{"formula": "InSbS3", "case": "isolated sheet", "xc": "DFT (PBE)", "remark": "doubtful", "electron affinity [eV]": 5.27}
{"formula": "SnSSe", "case": "isolated sheet", "xc": "DFT (PBE)", "electron affinity [eV]": 5.14}